DFT results

Within B2GP-PLYP-D3(BJ)//ωB97X-D3(BJ), gaseous GaCl(NH2)2 (name: diamidochlorogallium) (remark: not checked against measurements) is found to have an adiabatic IP of 9.30 eV, an EA_adiab of 0.37 eV and a VDE (anion) of 1.76 eV.

gaseous Ir(CO)(CNMe) (name: carbonyl(methyl isocyanide)iridium) was studied in B2GP-PLYP-D3(BJ)//ωB97X-D3(BJ) (remark: not checked against measurements; a ground state's spin is unsure; the ion may have a lower form), where its adiabatic IP equals 7.54 eV.

gaseous Ir(OH) (name: hydroxoiridium) was studied in B2GP-PLYP-D3(BJ)//ωB97X-D3(BJ) (remark: not checked against measurements), where its adiabatic IP equals 8.73 eV.

Within r2SCAN-D4//ωB97X-D3(BJ), gaseous AlH2(iBu) (name: dihydrido(isobutyl)aluminium) is found to have an adiabatic IP of 8.37 eV.